Calculated properties

When GaAl₂PAs₂ in #156 ((0001) biaxial strain, ε∥ = +2.4%, ε⊥ = 0) is calculated with PET-OMat-S (machine-learned potential), the energy difference ΔE with respect to the unstrained lattice is 13.24 meV/atom and the mean in-plane stress (negative in compression) is 3.719 GPa.
We ran PET-MAD-S 1.6 (machine-learned potential) on Mg₄LaY in #216 (ε_biax = -3% in the (110) plane) and found that its energy difference ΔE with respect to the unstrained lattice is 12.43 meV/atom and its mean in-plane stress (negative in compression) is -2.526 GPa.
We ran vdW-DF-C09 on perovskite potassium metatantalate (ε_[001] = -2.4%, uniaxial) and found that its energy difference ΔE with respect to the unstrained lattice is 11.15 meV/atom and its uniaxial stress (tension positive) is -12.09 GPa.
When ZnO (zinc monoxide) in #216 (ε_[110] = -2.4%, uniaxial) is calculated with GGA-PBEsol, the energy difference ΔE with respect to the unstrained lattice is 2.738 meV/atom and the uniaxial stress (tension positive) is -2.704 GPa.
When ordered Ga₀.₇₅Al₀.₂₅P₀.₂₅As₀.₇₅ in #25 (under uniaxial strain of +1.5% in the [010] direction, other dimensions fixed) is calculated with r²SCAN, the energy difference ΔE with respect to the unstrained lattice is 2.289 meV/atom and the uniaxial stress (tension positive) is 2.176 GPa.
When Ba₃Lu₄O₉ in #146 (ε_biax = -1.2% in the (101̄0) plane) is calculated with r²SCAN, the energy difference ΔE with respect to the unstrained lattice is 3.404 meV/atom and the mean in-plane stress (negative in compression) is -2.832 GPa.
When AlGa₂NAs₂ in #44 (ε_[100] = +2.25%, uniaxial) is calculated with r2SCAN+D3(BJ)-ATM, the energy difference ΔE with respect to the unstrained lattice is 4.717 meV/atom and the uniaxial stress (tension positive) is 3.715 GPa.
We ran GGA-PBEsol on BaRhO6I in P312 (+2.25% shear strain between [11-20] and [0001]) and found that its energy difference ΔE with respect to the unstrained lattice is 0.820 meV/atom and its σ_shear is 0.756 GPa.
We ran PET-OMat-S (machine-learned potential) on ordered MgSe₀.₅Te₀.₅ in #160 (ε_biax = -2.4% in the (0001) plane) and found that its energy difference ΔE with respect to the unstrained lattice is 7.676 meV/atom and its mean in-plane stress (negative in compression) is -1.701 GPa.
When ε-indium(II) selenide ([11̄00], [0001] shear strain component = +3.38%) is calculated with rVV10, the energy difference ΔE with respect to the unstrained lattice is 1.016 meV/atom and the σ_shear is 0.300 GPa.
When GaIn4P2As3 in Imm2 (+1% biaxial strain in the (001) plane) is calculated with r²SCAN, the energy difference ΔE with respect to the unstrained lattice is 1.456 meV/atom and the mean in-plane stress (negative in compression) is 0.881 GPa.
When wurtzite beryllium monoxide in #186 ((112̄0) biaxial strain, ε∥ = +1.5%, ε⊥ = 0) is calculated with PET-MAD-S 1.6+D3(BJ) (machine-learned potential), the energy difference ΔE with respect to the unstrained lattice is 5.067 meV/atom and the mean in-plane stress (negative in compression) is 7.825 GPa.
When Sn₃S₂Se₄ in #156 (ε_[0001] = +0.5%, uniaxial) is calculated with SevenNet-l3i5+D3(BJ) (machine-learned potential), the energy difference ΔE with respect to the unstrained lattice is 0.042 meV/atom and the uniaxial stress (tension positive) is 0.106 GPa.
We ran GGA-PBEsol on Cu2ZnGeTe4 in I-4 (+2% uniaxial strain along [100]) and found that its energy difference ΔE with respect to the unstrained lattice is 1.481 meV/atom and its uniaxial stress (tension positive) is 0.921 GPa.
We ran PET-OMAD-S (machine-learned potential) on SnGeSi in #164 (ε_biax = +3% in the (0001) plane) and found that its energy difference ΔE with respect to the unstrained lattice is 16.25 meV/atom and its mean in-plane stress (negative in compression) is 3.254 GPa.
We ran DFT-LDA on wurtzite MgSe in P63mc (-0.75% uniaxial strain along [11-20]) and found that its energy difference ΔE with respect to the unstrained lattice is 0.194 meV/atom and its uniaxial stress (tension positive) is -0.326 GPa.